PBEsol ΔSCF on r²SCAN geometries gives P on Si's site next to Sc on Si's site in 4H-SiC (P63mc) (4H polytype, charge 0, on the Si site with 4 C at 1.88 to 1.89 Å, atom: P with 4 C at 1.75 to 1.83 Å, part of the defect) (remark: such values missed their lab check, which had only other elements) a P 2p core-level binding energy shift relative to substitutional P on the Si site in charge state +1 of -0.52 eV.

harmonic transition-state theory on r²SCAN+rVV10//rev-vdW-DF2 gives the reaction Al(CH3CH(CH2)CH3)(EtCp)* → Al(CH3CH(CH2)CH3)* + (EtCp)* on Al/Ir-terminated IrAl(110) (remark: the same calculation in rev-vdW-DF2 missed its lab check on barriers; an adsorbate's ring lies on the surface, and has nearly left its metal) a log10(k1/s⁻¹), forward step, T = 200 °C of 9.6, a log10(k1/s⁻¹), forward step, T = 300 °C of 10.2 and a log10(k1/s⁻¹), forward step, T = 400 °C of 10.7.

r²SCAN predicts that Ge on the Zn site (Ge_Zn) in zinc-blende ZnTe (overall spin moment 1 μB when the defect charge is +1, 0 μB when it is 0) (remark: such energies were too low in their lab check) has a vertical emission energy for radiative capture of an electron by the defect in charge state +1 of 0.98 eV, an E_opt (vertical), electron photoionization to the conduction band from charge 0 of 1.43 eV, a vertical luminescence energy for valence-band hole capture, initial defect charge 0 of 0.37 eV and a vertical absorption energy for exciting a valence band electron to the defect at charge +1 of 0.82 eV.

rev-vdW-DF2 predicts that the band of the O-H stretch of weakly hydrogen-bonded OH bonded to Hf (2 modes per cell) at the reacting site after the step Mo(CO)6 → Mo(CO)5* + CO on hydroxylated monoclinic HfO2(-111), with 2.3 terminal OH and 2.3 bridging OH per nm² (1.3 nm² cell) (remark: such values missed their lab check in r2SCAN+rVV10; the product may have lower forms) has an intensity-weighted mean harmonic frequency of 3672 cm⁻¹.

DD-r²SCAN gives C on the Al site (C_Al) in α-Al2O3 (R-3c) (overall spin moment 2 μB when the defect charge is +3, 1 μB when it is +2) (remark: such values missed their lab check) an emission linewidth at 0 K for electron capture by the +3 charge state of 0.79 eV.

r²SCAN gives a Ga atom (bonded to 4 O; 3.29 Å from the defect) at an O vacancy holding two H (charge +2; as one H on metal and a hydroxyl; the missing O was bonded to 1 Ga and 3 Zn; nearest metals Ga at 1.6 Å, Zn at 2.1 Å, Zn at 2.1 Å, Zn at 2.6 Å and In at 3.4 Å) in amorphous InGaZnO_x (In/Ga/Zn molar ratio 1/3/6) (remark: not checked against measurements; a learned potential made the glass; without the cell's charged background, about 0.2 eV higher per unit of positive charge; with the core hole its sign may differ) an initial-state gallium 1s core-electron binding energy minus its mean value in the film without defects of -0.24 eV and an initial-state ΔBE(Ga 1s) vs. the same atom without the defect of -0.16 eV.

HSE06 at r²SCAN's lattice gives a defect pair of an interstitial H atom and Y on the Al site (H_i–Y_Al) in wurtzite AlN (charge +1, Cs symmetry, local vibrational mode: the highest of 4, mainly a stretch of N-H) a harmonic wavenumber of 3382 cm⁻¹.

HSE06 on r²SCAN+rVV10 geometries gives O-deficient, Ba-doped monoclinic ZrO2 (P21/c), 6.25% of cation sites holding Ba and 3.12% of O sites empty for charge neutrality (epitaxially strained to the (001) plane of the polar phase at 0% biaxial strain, in its own lowest-energy orientation, single Zr30Ba2O62 SQS) (remark: not checked against measurements) a ΔE relative to the polar Pca2_1 film of -27.5 meV per formula unit.

r²SCAN predicts that an O atom (bonded to 1 In and 2 Ga; 3.01 Å from the defect) (the lower in shift of 2 such) at interstitial H (charge -1; as H on metal; nearest metals Ga at 1.5 Å, In at 2.5 Å, Ga at 2.8 Å, Ga at 2.9 Å and Ga at 3.2 Å) in indium gallium oxide (amorphous, 1 In per 5 Ga) (remark: not checked against measurements; a learned potential made the glass; usually not the lowest form at this charge; without the cell's charged background, about 0.2 eV higher per unit of positive charge; with the core hole its sign may differ) has an initial-state oxygen 1s core-electron binding energy minus its mean value in the film without defects of -0.03 eV and an initial-state ΔBE(O 1s) vs. the same atom without the defect of -0.25 eV.

r²SCAN gives a defect pair of S on the O site and Li on the Ga site (S_O–Li_Ga) in monoclinic Ga2O3 (0 charge state, on the gallium site coordinated by 4 O at 1.84 to 1.87 Å and the oxygen site coordinated by 3 Ga at 1.84 to 1.94 Å) a net Bader charge of one oxygen atom located 1.3 Å from the centre of the defect of -1.16 e, a net Bader charge of one oxygen atom located 2.0 Å from the centre of the defect of -1.32 e, a net Bader charge of one oxygen atom located 2.1 Å from the centre of the defect of -1.31 e, a net Bader charge of one gallium atom located 2.9 Å from the centre of the defect of 1.91 e, a net Bader charge of one gallium atom located 3.0 Å from the centre of the defect of 1.91 e and a net Bader charge of one gallium atom located 3.3 Å from the centre of the defect of 1.90 e.

r²SCAN gives a Ga atom (with a share of the trapped electrons; neighbours O at 1.85, 1.87 and 1.96 Å; nearest metal Zn at 2.64 Å; 1.7 Å from the defect) at an O vacancy (charge 0; the missing O was bonded to 2 Ga and 1 Zn; nearest metals Zn at 1.6 Å, Ga at 1.7 Å, Ga at 1.7 Å, Ga at 3.2 Å and Ga at 3.7 Å) in gallium zinc oxide (amorphous, 5 Ga per 1 Zn) (remark: a learned potential made the glass) a defect-induced increase in the s-electron population of the atom's sphere of 0.07.

r²SCAN gives an O atom (neighbours Ga at 1.88 Å (which has 4 O), Ga at 1.91 Å (4 O), In at 2.19 Å (4 O); 2.44 Å from the defect) at an O vacancy holding one H (charge 0; as H on metal; the missing O was bonded to 3 In; nearest metals In at 2.1 Å, In at 2.2 Å, In at 2.3 Å, Ga at 3.0 Å and Zn at 3.4 Å) in amorphous InGaZnO_x (In/Ga/Zn molar ratio 4/2/3) (remark: a learned potential made the glass; it may ionize in a larger cell; this form is never the stable one in HSE06) a s-like net spin within the atom's PAW radius of 0.011 electrons and a p component of the local spin magnetization in the PAW sphere of 0.047 electrons.

one-shot HSE06 on r²SCAN+rVV10 orbitals and geometries predicts that a free-standing (-111) film of 6 cation layers cut from monoclinic (P21/c) ZrO2 (with 2 H2O taken up on each face, doped with 2 Al for Zr and 1 O vacancy per 44 Å² cell, dopants in the outermost cation layer) (remark: not checked against measurements; includes a lasting rearrangement of the host; sensitive to the arrangement of H; the k-mesh can miss a band edge) has an ionisation energy at the face closer to the dopants of 6.61 eV, an IE (face away from the dopants) of 7.34 eV, a dopant-side electron affinity of 1.23 eV, a far-side electron affinity of 1.96 eV and a calculated band gap Eg (counting any surface states) of 5.38 eV.

dielectric-dependent range-separated hybrid r²SCAN gives an adatom of Se on free-standing monolayer 1T-ZrSe2 (remark: one charge is never the lowest in HSE06 (negative U); such values missed their lab check) an acceptor level (0/1-) above Ev of 1.57 eV and an acceptor level (0/1-) below Ec of 0.25 eV.

LAK ΔSCF on r²SCAN geometries gives an In atom (neighbours O at 2.05, 2.12, 2.16, 2.18 and 2.20 Å; nearest metal In at 3.17 Å; 2.13 Å from the defect) at an O vacancy (charge +2; the missing O was bonded to 4 In; nearest metals In at 2.1 Å, In at 2.1 Å, In at 2.6 Å, In at 3.0 Å and In at 3.5 Å) in non-crystalline In2O3 (remark: not checked against measurements; a learned potential made the glass; without the cell's charged background, about 0.2 eV higher per unit of positive charge) an indium 3d core-level binding energy minus its mean value in the film without defects of 0.13 eV.

r²SCAN+rVV10 gives a free-standing (01-11) film of 6 cation layers cut from hexagonal (P-3m1) La2O3 (2×1, each face 3 × (O → 2 F) per 55 Å² cell, cell for indices 3.9 × 3.9 × 6.1 Å) (remark: not checked against measurements) a cation layer 1–2 spacing (surface layer = 1, avg. of both sides) of 3.050 angstrom, a cation layer 2–3 spacing (surface layer = 1, avg. of both sides) of 3.022 angstrom and a cation layer 3–4 spacing (surface layer = 1, avg. of both sides) of 2.959 angstrom.

r²SCAN+rVV10//rev-vdW-DF2 predicts that the reaction 1/2 [Al(N(CH3)2)3]2(g) + Ni(CH2CHCH2)2(g) → NiAl(s) + 3 CH3NCH2(g) + 2 C2H2(g) + 3/2 H2(g) + 2 CH3(g) (remark: this method missed its lab check, putting depositions too far uphill) has an electronic reaction energy ΔEr of 10.91 eV, a reaction free energy ΔG(T = 200 °C, pi = 1 bar for each gas) of 4.64 eV, a reaction free energy ΔG(T = 300 °C, pi = 1 bar for each gas) of 3.53 eV and a reaction free energy ΔG(T = 400 °C, pi = 1 bar for each gas) of 2.42 eV.

r²SCAN on HSE06 geometries gives a defect pair of an interstitial H atom and Cl on the O site (H_i–Cl_O) in monoclinic ZrO2 (P2_1/c) (charge -1, spin 1/2, on the O site with 3 Zr at a mean 2.09 Å, about C1 symmetry, nucleus: Zr with 7 O at 2.05 to 2.28 Å, 3.17 Å from the atom with the most spin) (remark: hardly checked against measurements for such a metal; much of the isotropic part may be the PAW potential's error; the isotropic part is numerically unsure by about 3 MHz; the orbital term is left out, and may be large; the isotropic part lacks core polarization; in a test radical the isotropic part was over 25% off the all-electron value) a ⁹¹Zr isotropic hyperfine coupling constant of 22.0 MHz.

HISS predicts that H at an interstitial site in amorphous In-Mg-Zn oxide (In:Mg:Zn = 3:1:2 at. ratio) (remark: a learned potential made the glass; not checked against measurements; in r2SCAN it would probably ionise first at some sites) has a standard deviation of the easiest single hop's barrier height over sites, for H hopping from metal to metal in charge state -1 of 0.42 eV.

HSE gives V_Si near the SiO2/4H-SiC(11-20) interface (in 4H-SiC, 6.8 Å from interface 1, site coordinated by 4 C) (remark: one site in one model; the defect moves or rebonds away from this site; this method missed its lab check) a thermodynamic transition level ε(+2/+1) relative to the 4H-SiC valence band maximum of 1.20 eV, an ε(+2/+1) relative to the conduction band minimum of 4H-SiC, measured downward of 1.93 eV, a thermodynamic transition level ε(+2/+1) relative to the valence band maximum of amorphous SiO2 of 3.58 eV, a separation between the amorphous SiO2 conduction-band edge and the +2/+1 trap level, EC − Et of 3.89 eV, a thermodynamic transition level ε(+1/0) relative to the 4H-SiC valence band maximum of 2.12 eV and an ε(+1/0) relative to the conduction band minimum of 4H-SiC, measured downward of 1.01 eV.

binary-encounter-Bethe (BEB) theory on G0W0 levels//ωB97X-D3(BJ) gives gaseous AsH2(NCO) (name: (isocyanato)arsine) (remark: not checked against measurements) an electron collisional ionisation rate coefficient in a Maxwellian plasma with kT_e = 2 eV of 1.8e-16 m³/s, an electron collisional ionisation rate coefficient in a Maxwellian plasma with kT_e = 3 eV of 1.6e-15 m³/s, an electron collisional ionisation rate coefficient in a Maxwellian plasma with kT_e = 5 eV of 1.1e-14 m³/s and an electron collisional ionisation rate coefficient in a Maxwellian plasma with kT_e = 10 eV of 6e-14 m³/s.

LC-ωPBE-D3(BJ)/SMD//B3LYP-D4 gives the aq. reaction producing HCl + Ge(OH)3(OSiH3) from HOCl + Ge(OH)3(SiH3) (1 M undissociated species in pure water, implicit solvent only) (remark: checked against only a few measurements) a reaction free energy at 25 °C of -360.5 kJ mol⁻¹.

r²SCAN+rVV10//rev-vdW-DF2 gives the reaction 1/3 [CuI]3(g) + BH3(g) → Cu(s) + BH2I(g) + 1/2 H2(g) (remark: this method missed its lab check, putting depositions too far uphill) an electronic reaction energy ΔEr of -0.68 eV, a reaction free energy ΔG(T = 200 °C, pi = 1 bar for each gas) of -0.74 eV, a reaction free energy ΔG(T = 300 °C, pi = 1 bar for each gas) of -0.75 eV and a reaction free energy ΔG(T = 400 °C, pi = 1 bar for each gas) of -0.76 eV.

r²SCAN predicts that an O atom (bonded to 2 In and 1 Ga; 3.62 Å from the defect) at interstitial H (charge +1; as a hydroxyl; nearest metals Ga at 2.3 Å, Ga at 2.6 Å, In at 2.6 Å, In at 3.0 Å and Ga at 3.0 Å) in amorphous In-Ga-Zn oxide (In:Ga:Zn = 2:3:1) (remark: such values missed their lab check; a learned potential made the glass) has an electric quadrupole coupling constant C_Q of the O-17 nucleus of 4.93 MHz and a quadrupolar asymmetry parameter ηQ of 0.29.